| Compound | Space group | System | Method | Remark | Result |
|---|---|---|---|---|---|
| BaRhCu2 | R3m | (11-20) surface, 8.6 Å film | HSEsol+SOC | - | density of states within about 0.2 eV of the Fermi level 0.372 states/eV per atom |
| post-perovskite MgGeO3 | Cmcm | Co substituting for Mg, 1 in 6 | DFT (r2SCAN) | - | net spin moment of the cell 3 μB; largest spin moment on one atom 2.591 μB |
| As1 In4 P2 Sb1 | P3m1 | Zn<sub>In</sub> (next to 3 P and 1 Sb), sublattice concentration 1/16 | hybrid DFT (HSE06) | doubtful | net spin moment of the cell 0.000 μB; largest spin moment on one atom 0.000 μB |
| Co2 Ni3 Pt2 | R3m | - | DFT (r2SCAN) | - | density of states within about 0.2 eV of the Fermi level 0.994 states/eV per atom; spin polarisation near the Fermi level -70.33 %; largest spin moment on one atom 2.083 μB |